Simulation summary

DFT-HSE06 predicts that a neutral Si-on-C antisite (site 4 of 4) in GeSiC (space group P1) (48-atom cell, from the pure elements) (remark: doubtful: it includes the strain energy of another functional's geometry) has an E_f of -0.80 eV.

PBEsol+D3(BJ) gives neutral antisite aluminum on the phosphorus sublattice (AlP) in GaAlPAs (space group P3m1) (36-atom supercell, elemental reference states) (remark: doubtful: it includes the strain energy of another functional's geometry) an E_f of 3.88 eV.

optPBE-vdW gives neutral antisite nickel on the scandium sublattice (NiSc) in Heusler ScNi₂Ga (32-atom supercell, elemental reference states) an E_f of 1.58 eV.

DFT-r2SCAN gives a neutral vacant gallium site (VGa) in Zr₄GaSb (space group P4/mcc) (24-atom supercell, elemental reference states) an E_f of 3.16 eV.

N12 predicts that a neutral vacant nitrogen site (VN) (site 1 of 2) in Zr₄AlN₃ (space group P6₃/mmc) (48-atom supercell, elemental reference states) (remark: doubtful: it includes the strain energy of another functional's geometry) has an E_f of 2.96 eV.

DFT-HSE06 predicts that neutral antisite magnesium on the calcium sublattice (MgCa) in CaMg₂La (space group Fm3̄m) (32-atom supercell, elemental reference states) (remark: doubtful: it includes the strain energy of another functional's geometry) has an E_f of 0.14 eV.

TM gives neutral interstitial oxygen (Oᵢ) in magnesium niobate (space group P2₁/c) (36-atom supercell, elemental reference states) (remark: doubtful: it includes the strain energy of another functional's geometry) an E_f of 1.38 eV.

DFT-PBEsol gives a neutral vacant magnesium site (VMg) (next to 4 Mg and 4 Zr) in Mg₂ZrRh (space group F4̄3m) (32-atom supercell, elemental reference states) (remark: doubtful: a reported test of magnetic order or of stability may not show what is said of it) an E_f of -1.18 eV.

DFT (LDA) predicts that a neutral Se vacancy (site 2 of 5) in SnPt2SSe5 (space group P3m1) (36-atom cell, from the pure elements) (remark: doubtful: it includes the strain energy of another functional's geometry) has an E_f of 2.22 eV.

rVV10 predicts that a neutral vacant sulfur site (VS) (site 3 of 3) in WMoS₃Te (space group R3m) (24-atom supercell, elemental reference states) has an E_f of 3.58 eV.

PET-MAD-S 1.6 (machine-learned potential) predicts that a neutral vacant platinum site (VPt) in PtAu₃Ag₄ (space group P1̄) (32-atom supercell, elemental reference states) has an E_f of 1.15 eV.

DFT-PBEsol predicts that neutral antisite gold on the nickel sublattice (AuNi) in Ni₄AuGa₃ (space group P4/mmm) (32-atom supercell, elemental reference states) has an E_f of 1.07 eV.

TM gives a neutral Zr vacancy in BaZrP2 (space group R-3m) (28-atom cell, from the pure elements) (remark: doubtful: it includes the strain energy of another functional's geometry) an E_f of 7.22 eV.

MACE-MPA-0 (machine-learned potential) gives a neutral vacant carbon site (VC) (next to 2 Nb) in Y₂Nb₂C₃ (space group P1̄) (35-atom supercell, elemental reference states) an E_f of 1.39 eV.

DFT-r2SCAN predicts that neutral antisite tungsten on the molybdenum sublattice (WMo) (site 2 of 2) in WTiMo₂S₈ (space group P3m1) (36-atom supercell, elemental reference states) (remark: doubtful: it includes the strain energy of another functional's geometry) has an E_f of 0.19 eV.

mBEEF predicts that neutral interstitial zinc (Znᵢ) in Cd₂Sn₃ZnO₆ (space group Cm) (24-atom supercell, elemental reference states) (remark: doubtful: it includes the strain energy of another functional's geometry) has an E_f of 1.44 eV.